crystal	space group	case	theory	remark	result
orthorhombic SrCu2O3	Cmmm, No. 65	-	HISS	-	mean density of states in a window of roughly ±0.4 eV centred on EF 0.234 states/eV per atom
ScZrS3	P-6c2	-	SCAN	-	mean density of states in a window of roughly ±0.4 eV centred on EF 0.255 states/eV per atom
cubic NaMgIrH6	F-43m, No. 216	neutral point defect Na_Mg, pure-element reservoirs, 36-atom supercell	DFT-LDA	doubtful: it includes the strain energy of another functional's geometry	E_f 2.3 eV
tetragonal Pd6CuAs	I4/mmm, No. 139	-	r²SCAN	-	average volume per atom 14 Å³/atom
Fr3Bi	Fm-3m	(110) surface, 6.6 Å film	r2SCAN+SOC	-	electron work function 1.9 eV
HfZrCSi	-	(110) film, about 12 Å thick (on the ordered crystal's own axes), with Ge for the outermost Si	HSE	-	mean density of states in a window of roughly ±0.2 eV centred on EF 0.159 states/eV per atom
BaSrZnP2	Cmc21	-	GGA-PBEsol	-	calculated lowest direct band-gap energy E_dir 0.725 eV
Mg4MnPd5	P4/mmm	(110) surface, 8.5 Å film	r2SCAN+rVV10	not the ground state	specific surface energy 1.5 J/m2
trigonal elemental phosphorus (P)	P-3m1, No. 164	atomically thin sheet, 2L	r2SCAN+D3(BJ)	-	EA 4.5 eV
cubic Fe15Co	Pm-3m, No. 221	neutral point defect V_Fe (site 1 of 4), Co-rich environment, 32 atoms per supercell	SOGGA	doubtful: it includes the strain energy of another functional's geometry	E_f 2.5 eV
monoclinic HfNi2Te3	C2/m, No. 12	-	r2SCAN+rVV10	-	mean density of states in a window of roughly ±0.4 eV centred on EF 0.759 states/eV per atom
trigonal Zr2Pt3Se10	P-3m1, No. 164	-	MVS	-	mean density of states in a window of roughly ±0.4 eV centred on EF 0.105 states/eV per atom
Mg3Pt2PdGa3	P31m	neutral Ga vacancy, 27-atom cell, from the pure elements	rVV10	doubtful: it includes the strain energy of another functional's geometry	E_f 1.0 eV
K4Na2PSb	Amm2	-	GGA-PBEsol	-	cell parameter a 10.55 Å; unit cell dimension b 5.401 Å; c-axis lattice parameter 9.350 Å; density ρ 2.214 g/cm³; mean distance to the closest neighbouring atom 3.244 Å; mean bond length at the Sb site for 3-fold coordination 3.117 Å
tetragonal VCrFe	P4/nmm, No. 129	(1 0 0) face, 5.7 Å thick film	PET-OMat-S (machine-learned potential)	-	specific surface energy 3.0 J/m2
triclinic ordered Ta1.5Nb0.5S5	P1, No. 1	-	GGA-PBEsol	-	E_f -0.8 eV per atom
orthorhombic Ni5Si	Cmmm, No. 65	(0 1 0) face, 10.2 Å thick film	HSE	-	calculated bandgap 0.0 eV
PdNiGe2	P21/m	-	MACE-MPA-0 (machine-learned potential)	-	E_f -0.4 eV per atom
tetragonal Cs2AuH5	I4mm, No. 107	(1 0 0) face, 15.5 Å thick film	TASK	-	EA 0.4 eV
cubic Fr2TlAlF6	Fm-3m, No. 225	point defect Ge_Al, 14.3% Ge-doped	GGA-PBEsol	-	total spin magnetic moment of the cell 1 μB; max. atomic spin moment ms 0.257 μB
monoclinic ordered In0.5Ga0.5As0.75Sb0.25	Cm, No. 8	(0 1 0) face, 4.2 Å thick film	HSEsol	-	EA 3.5 eV
FrCuAs	C2/m	(010) surface, 8.3 Å film	r²SCAN	-	electron work function 3.8 eV
orthorhombic Ti3Pt2PdZn2Al	Amm2, No. 38	(0 1 0) face, 19.3 Å thick film	GGA-PBEsol	-	mean density of states in a window of roughly ±0.2 eV centred on EF 0.767 states/eV per atom
ZnAlAsS	R3m	(11-20) surface, 3.9 Å film	HSE	-	calculated bandgap 3.5 eV